1. In6AsSb5 in Amm2: PBEsol bulk elastic modulus 49 GPa
2. Mn<sub>5</sub>VNb<sub>4</sub> in P4/mmm: PET-OMat-S (machine-learned potential) bulk elastic modulus 207 GPa
3. MnFe7 in Cmmm: r2SCAN (remark: doubtful) bulk elastic modulus 152 GPa
4. Pt<sub>6</sub>MoCr in P-6m2: r2SCAN bulk elastic modulus 259 GPa
5. GaRhSb in F-43m: PBEsol bulk elastic modulus 126 GPa
6. Ti2CrMnO8 in Cm: PBEsol bulk elastic modulus 193 GPa
7. Ge<sub>5</sub>S<sub>2</sub>Se<sub>2</sub>Te in Cm: PBEsol bulk elastic modulus 45 GPa
8. CoFe<sub>11</sub> in P-6m2: SevenNet-l3i5 (machine-learned potential) bulk elastic modulus 174 GPa
9. Fe<sub>5</sub>Cr<sub>2</sub> in I4/mmm: MEAM (force field) bulk elastic modulus 177 GPa
10. In3Ga2As2Sb3 in R3m: PBEsol bulk elastic modulus 50 GPa
11. CuAu<sub>5</sub>Ag in Imm2: PET-OMat-S (machine-learned potential) bulk elastic modulus 127 GPa
12. HfNbTa6C4 in Cm: PET-OMAD-S (machine-learned potential) bulk elastic modulus 211 GPa
13. Be<sub>5</sub>MnTe<sub>6</sub> in Cm: HSE06 bulk elastic modulus 56 GPa
14. Mo<sub>4</sub>ZrHf<sub>3</sub>Si<sub>4</sub> in Pm: SevenNet-l3i5 (machine-learned potential) bulk elastic modulus 163 GPa
15. Mo<sub>2</sub>WTi<sub>2</sub>Ta in P4/mmm: EAM (force field) bulk elastic modulus 217 GPa
16. PdMg<sub>11</sub>Ca in C2/m: PET-OMAD-S (machine-learned potential) bulk elastic modulus 39 GPa
17. Cu<sub>2</sub>SiSe<sub>3</sub> in Cmc2<sub>1</sub>: PBEsol bulk elastic modulus 75 GPa
18. ordered Ta<sub>0.75</sub>Nb<sub>0.25</sub>P in Imm2: PBEsol bulk elastic modulus 212 GPa
19. Y2ZnIn in P4/mmm: PET-MAD-S 1.6 (machine-learned potential) bulk elastic modulus 58 GPa
20. Al<sub>2</sub>Ga<sub>2</sub>PSb<sub>2</sub>As in Pmm2: PET-OMat-S (machine-learned potential) bulk elastic modulus 56 GPa
21. Y<sub>4</sub>Po<sub>3</sub>Te in Pm-3m: HSE06 bulk elastic modulus 60 GPa
22. ZnPt<sub>2</sub>Ge<sub>2</sub> in P-3m1: PET-OMAD-S (machine-learned potential) bulk elastic modulus 133 GPa
23. BeCuGaSe3 in Cm: PET-OMAD-S+D3(BJ) (machine-learned potential) bulk elastic modulus 76 GPa
24. Sn<sub>2</sub>Cu in Fm-3m: r2SCAN bulk elastic modulus 73 GPa